DFT results

r²SCAN+rVV10 gives the etch step (*N)2(*NH)Si(OH) + HF(g) → (*N)(*NH)SiF(OH) + *NH (HF breaking the Si-N back bond (to *N)) on (0001) surface of β-Si3N4 terminated by NH2 (6.0 nm⁻²) and NH (6.0 nm⁻²) (simulation cell of 1.50 nm²) (remark: charges from the smooth valence density) a total Bader charge of the atoms that came from the gas (with the products adsorbed) of -0.43 e.

r²SCAN+rVV10 gives a substrate-free HfO2 film 6 cation layers thick, cut parallel to the (010) plane of the monoclinic P21/c crystal (bare slab subjected to a biaxial strain of -3%) (remark: not checked against measurements) a spacing between cation layers 1 and 2 (counted from the surface, mean of both faces) of 2.452 Å, a spacing between cation layers 2 and 3 (counted from the surface, mean of both faces) of 2.700 Å and a spacing between cation layers 3 and 4 (counted from the surface, mean of both faces) of 2.631 Å.

optB88-vdW//r²SCAN+rVV10 predicts that an inhibitor layer of trimethylamine (bound by NMe3 → C3H8N* + ½ H2) on bare W(110) (1.48 nm² cell) (remark: r2SCAN+rVV10 missed its lab check on layers' densities and losses; its electronic state is in doubt) has a saturation coverage (until sites run out or further molecules gain over 1.2 eV less than the first) of 3.4 molecules per nm².

r2SCAN gives Mo_i in amorphous Ta2O5 (net charge +5, mean of the cells) (remark: a learned potential made the glass) a Bader charge of Mo (at the start of migration) of 2.61 e, a net spin moment (at the start of migration) of 1 μB, a distance from Mo to its nearest atom (at the start of migration) of 1.74 Å and a strain energy of the glass (at the start of migration) of 11.67 eV.

r²SCAN+rVV10 predicts that P42/nmc ZrO2 containing 3.12% uncompensated V_O per O site (clamping: polar-phase (111) plane at 0% biaxial strain, orientation: lowest in energy for this phase, cell: Zr32O62) has a mean Bader charge of Zr of 2.62 e and a mean Bader charge of O of -1.35 e.

RPBE//rev-vdW-DF2 gives surface-bound PF3 on the mixed Al/Co-terminated (110) plane of CoAl (in-plane cell area 0.91 nm²) (remark: not checked against measurements; a forced packing, past saturation) a mean adsorption energy per adsorbate (negative if bound) (6.6 per nm²) of -0.11 eV.

r²SCAN+rVV10 gives a free-standing (001) slab of polar orthorhombic (Pca21) ZrO2 with 8 cation layers (polar along c, 2 O removed from each face per 27 Å² cell and 2 F added per O removed, polarity labels refer to the as-cut slab) (remark: not checked against measurements; the film left that phase as it relaxed, and what it became depends on the search) a change from the bulk in the spacing between cation layers 7 and 8 (counted from the polarization's positive face) of 11.0 %.

RPBE on rescaled r²SCAN geometries gives a free-standing 0.67 nm thick (110) film of Mo [Im-3m] (3-atomic-layer slab, ordered F adsorption on the top side at a coverage of 7.1 × 10¹⁴ atoms/cm²) (remark: not checked against measurements) an adsorption energy per F atom (against ½ F2, negative if bound, without zero-point energy) of -3.83 eV.

rev-vdW-DF2//r²SCAN+rVV10 gives HF adsorbed on AlN(0001), with NH2 on three in four of the top Al atoms and NH3 on the rest (coverage 1.00 per nm², intact) (remark: not checked against measurements; the slab has an unscreened polarization field; at best metastable, as a reacted form is lower in r2SCAN+rVV10) an adsorption energy (negative if bound) of -0.40 eV.

HSE06 ΔSCF on r²SCAN+rVV10 geometries gives a Cl atom (bonded to In; one of 3 alike) of intact adsorbed InCl3 on hydrogen-passivated Si(100)-2×1 surface with a single H on every dimer atom (adsorbed at an areal density of 0.85/nm²) (remark: its lab check passed, but had no case like this; at best metastable, as a reacted form is lower) a core-level Cl 2p3/2 binding energy (from the vacuum level of the adsorbate-free surface, calibrated to one measured line) of 203.55 eV.

rev-vdW-DF2 predicts that the hexagonal MoSi2(10-11) surface (Si-terminated) containing one F-on-Mo point defect at a depth of 1.2 Å (F shifts off the site during geometry optimization) (remark: this method missed its lab check on pure metals; metastable, as the impurity lies lower away from the site) has a substitution energy (F taken from gaseous HF minus ½ H2, Mo returned to solid Mo) of 1.46 eV and a segregation energy (from the like site 4.6 Å deep, negative if this site is favored) of -2.08 eV.

optB88-vdW//rev-vdW-DF2 gives CHCO* → CHC* + O* on Ru(0001) precovered with 11.8 O/nm² (in-plane cell area 1.02 nm²) (remark: the same calculation in rev-vdW-DF2 missed its lab check on clean surfaces' barriers; an adsorbed state may be short-lived) an activation barrier from the adsorbed reactant of 2.60 eV.